{"compound": "HgCN2", "space_group": "P21/c", "system": "+3% biaxial (010) strain at constant perpendicular cell length", "method": "rVV10", "lowest optical-branch frequency at the BZ center (negative for an imaginary mode) [cm-1]": 30.43}
{"compound": "TiMnF6", "space_group": "R-3", "method": "GGA-PBEsol", "lowest optical-branch frequency at the BZ center (negative for an imaginary mode) [cm-1]": 57.70}
{"compound": "In4GaP2Sb3", "space_group": "R3m", "system": "+2% biaxial strain in the (0001) plane, other dimensions held", "method": "r2SCAN meta-GGA", "lowest optical-branch frequency at the BZ center (negative for an imaginary mode) [cm-1]": 29.66}
{"compound": "BaN6", "space_group": "Fddd", "system": "keeping the CaN6 lattice", "method": "r2SCAN meta-GGA", "lowest optical-branch frequency at the BZ center (negative for an imaginary mode) [cm-1]": -138.9, "ε_∞ (isotropic average)": 3.512, "mean long-wavelength refractive index": 1.874}